Crystal & System & Functional & Nitrogen–zirconium bond distance in the defect center [Å] \\
\hline
c-In$_2$O$_3$ & nitrogen-zirconium pair (NO–ZrIn), defect charge 0, C1 point symmetry & RPBE at r2SCAN's lattice & 2.063 \\